scalar-relativistic LDA gives the magnesium–cesium neutral-atom pair in isolation (zero of energy at infinitely separated atoms, lowest electronic state obtained) (remark: not checked against measurements) an energy relative to the separated atoms at R = 0.2 Å of 11390.9 eV, an energy relative to the separated atoms at R = 0.25 Å of 7027.6 eV, an energy relative to the separated atoms at R = 0.3 Å of 4678.4 eV, an energy relative to the separated atoms at R = 0.35 Å of 3240.3 eV, an energy relative to the separated atoms at R = 0.4 Å of 2285.7 eV and an energy relative to the separated atoms at R = 0.45 Å of 1656.4 eV.
r²SCAN+rVV10 gives the reaction Ru(EtCp)2 → C14H17Ru* + H* (by C-H scission; Ru(EtCp)2 = bis(ethylcyclopentadienyl)ruthenium) at a full inhibitor layer of CF3COOH (bound by CF3COOH → C2O2F3* + ½ H2; 6.1 per nm²), less one molecule per cell, on bare Cu(111) (1.48 nm² cell) (remark: not checked against measurements) a TS energy relative to separated reactants of 0.48 eV, a transition-state energy difference between the inhibited and uninhibited surfaces (inhibited − uninhibited, each at its best site) of 0.53 eV and an energy of the adsorbed products relative to the separated reactants of 0.33 eV.
ωB97M-V//ωB97X-D3(BJ) gives gaseous Co(tmeda) (name: (tetramethylethylenediamine)cobalt) (remark: the doublet is spin-contaminated, so the true gap may differ much; a ground state's spin is unsure) an electronic energy difference E(doublet) − E(quartet) of 0.11 eV.
scalar-relativistic MP2 gives the nitrogen–chromium neutral-atom pair in isolation (lowest state found, impact parameter b = 0, vs. E_cm) (remark: not checked against measurements) a distance of closest approach r_0 at E = 1 eV of 1.193 Å, a distance of closest approach r_0 at E = 3 eV of 1.150 Å, a distance of closest approach r_0 at E = 10 eV of 1.048 Å, a distance of closest approach r_0 at E = 30 eV of 0.899 Å, a distance of closest approach r_0 at E = 100 eV of 0.712 Å and a distance of closest approach r_0 at E = 300 eV of 0.540 Å.
HSE06 ΔSCF on r²SCAN geometries gives a vacancy of As next to a vacancy of Ga in CuAu-I ordered InGaAs2 in P-4m2 (In and Ga in alternate (001) planes (the real alloy is mostly random), charge 0, atom: Ga with 3 As at 2.41 Å, 3.1 Å from the defect) (remark: such values missed their lab check, which had only other elements; one k-point can split like atoms by about 0.3 eV) a Ga 2p core-level binding energy shift from the defect-free crystal of 0.55 eV.
ωB97X-D3(BJ) predicts that gaseous In(NEtMe)2⁻ (singlet, anion of: bis(ethylmethylamido)indium) has a center–ligand internuclear distance R(In–N) of 2.180 Å and a N–In–N angle of 95 degrees.
CCSD(T)//ωB97X-D3(BJ) gives the gas-phase dissociative ionization e⁻ + MoCl(PMe3) → MoCl + PMe3⁺ + 2 e⁻ (remark: not checked against measurements) a reaction threshold energy from thermochemistry at 0 K of 9.57 eV.
PBE0-D3(BJ) gives the gas-phase reaction TaCl4(NH2) → TaCl3(NH2) + Cl a bond dissociation energy at 298 K (as an enthalpy) of 379.7 kJ mol⁻¹ and a reaction entropy at 298 K and 1 bar of 159 J/(mol K).
RPBE//rev-vdW-DF2 gives the elementary step Rh(CH2CHCH)* + * → Rh* + CH2CHCH* on Rh(111) (remark: this method puts whole depositions too far uphill) a reaction energy with each species adsorbed separately of 0.43 eV.
ωB97M-V/SMD//B3LYP-D4 with 12 explicit outer waters predicts that the uncharged aqueous species [BiF3(H2O)4] (capped trigonal prismatic, singlet) has a net intrinsic atomic orbital charge of the outer-sphere water molecules of 0.01 e.
harmonic transition-state theory on r²SCAN+rVV10//rev-vdW-DF2 gives dissociation of adsorbed SiI2 into SiI* and I* on Si-terminated Mo3Si(110) (remark: the same calculation in rev-vdW-DF2 missed its lab check on barriers; no saddle, and the path may rise further) a log10 of the forward rate coefficient in s⁻¹ at 200 °C of 11.9, a log10 of the forward rate coefficient in s⁻¹ at 300 °C of 11.9, a log10 of the forward rate coefficient in s⁻¹ at 400 °C of 12.0, a log10 of the backward rate constant in site⁻¹ s⁻¹ at 300 °C and unit coverages of 10.6 and a log10 of the reaction probability per incident gas molecule at 300 °C of 0.0.
ωB97M-V//ωB97X-D3(BJ) predicts that the gas-phase formation of ZnH(C2H5) and BH2CH2CH3 from Zn(C2H5)2 and BH3 via ligand exchange (remark: not checked against measurements) has a H(products) − H(reactants) at 298 K of -43.0 kJ mol⁻¹, a free enthalpy of reaction Δ_rG at 100 °C and 1 bar of -51.7 kJ mol⁻¹, a free enthalpy of reaction Δ_rG at 200 °C and 1 bar of -54.8 kJ mol⁻¹, a free enthalpy of reaction Δ_rG at 300 °C and 1 bar of -58.0 kJ mol⁻¹ and a free enthalpy of reaction Δ_rG at 400 °C and 1 bar of -61.3 kJ mol⁻¹.
r²SCAN+rVV10 predicts that Hf(NEtMe)4 adsorbed on bare monoclinic HfO2(-111) (non-dissociative adsorption, θ = 0.76 nm⁻²) has a shortest bond from adsorbate C to surface Hf of 2.88 Å, a shortest bond from adsorbate Hf to surface O of 2.15 Å, a shortest bond from adsorbate N to surface Hf of 2.30 Å, a shortest bond from adsorbate H to surface Hf of 2.24 Å, a largest adsorption-induced change in Hf-N bond length of 0.261 Å and a largest adsorption-induced change in C-N bond length of 0.028 Å.
HSE06 on r²SCAN+rVV10 geometries predicts that polar orthorhombic (Pca21) Hf0.5Zr0.5O2 with In on 3.12% of the cation sites and Ta on 3.12% of the cation sites (stress-free, one SQS (Hf15Zr15InTaO64), homogeneous switching, polar layers become spacers and spacers become polar) (remark: another path to the same state is lower) has a calculated VBM–CBM gap (at the transition state) of 5.8 eV.
r²SCAN+rVV10//rev-vdW-DF2 gives the reaction Ni(Cp)* → Ni* + (Cp)* on Ni-terminated δ-Ni2Si(100) (axes b < a < c) (remark: the same calculation in rev-vdW-DF2 missed its lab check; the saddle has no imaginary mode on a rigid slab) an activation energy from the adsorbed reactant of 0.65 eV.
HSE06-D3(BJ)//r²SCAN+rVV10 predicts that the etch step (*Ge)2(*GeH)GeH + HF(g) + HF(g) → (*Ge)2(*GeH)GeF + HF(g) + H2(g) (HF replacing H, with a second HF as the proton's relay) on germanium (100) surface in the 2×1 reconstruction with one hydrogen atom at each end of every dimer (simulation box with 1.28 nm² in-plane area) (remark: its k-points omit Γ, so the gap may be too wide) has a lowest unoccupied energy level of the slab relative to vacuum after the reaction step and removal of any gaseous product of -3.67 eV.